Calculated properties

formula  space group  system  method  result
Ta<sub>2</sub>O<sub>5</sub>  Pmmn  ε = +1.5% along [010], all other strain components zero  DFT-PBE  harmonic mean of the directional hole effective masses 2.298 m₀; strain energy E<sub>s</sub> 3.059 meV per atom; uniaxial tensile stress (negative in compression) 4.941 GPa
ordered Cs<sub>0.5</sub>Rb<sub>0.5</sub>ScSe<sub>2</sub>  C2/m  -1% axial strain in the [001] direction  DFT (LDA)  harmonic mean of the directional hole effective masses 0.374 m₀
AgTaO3  R-3c  +1.5% uniaxial strain along [0001], other dimensions held  DFT-PBEsol  harmonic mean of the directional hole effective masses 1.580 m₀; strain energy E<sub>s</sub> 2.014 meV per atom; uniaxial tensile stress (negative in compression) 4.042 GPa
ordered InSe<sub>0.5</sub>S<sub>0.5</sub>  P-6m2  -  PBE+D3  harmonic mean of the directional hole effective masses 0.132 m₀